(10-10) wurtzite cadmium sulfide surface (P6_3mc); r2SCAN+rVV10; electron affinity (semilocal DFT) 4.69 eV; semilocal IP 6.34 eV; vs experiment: CdS (P63mc): electron affinity = 4.5 eV (approximate value), ionisation energy = 7.21 eV
(210) LaNi9Si2 surface (I4_1/amd); the study of adsorption in HSE06+D4 (starting from r2SCAN's structures); COOH adsorption energy (HSE06+D4) -2.54 eV; E_ads(COOH) − E_ads(HCOO) (HSE06+D4) 0.31 eV; HCOO adsorption energy (HSE06+D4) -2.84 eV
Cu2Ga3La (P6/mmm); r2SCAN; ΔEf -0.47 eV/atom
Ge6Ir7Mn4 (Im-3m); r2SCAN, from the Fermi surface; direction-averaged plasma frequency 2.60 eV